Computed values

amorphous Si40O70 cell representing SiOₓ at x = 1.75, reaction Si-O + HCl → Si-Cl + H-O of one molecule with one Si-O bond, initial state with the molecule next to one representative site: d(Si–O) = 1.62 Å, ∠Si–O–Si = 127°, attacked Si neighbors 4 O, leaving O neighbors 2 Si; r²SCAN+rVV10 (remark: the glass is a bond-switching model); distance from the attacked Si to the leaving O 1.63 Å; distance from the attacked Si to the molecule's Cl 4.43 Å; distance from the molecule's Cl to the transferred H 1.29 Å; distance from the leaving O to the transferred H 1.97 Å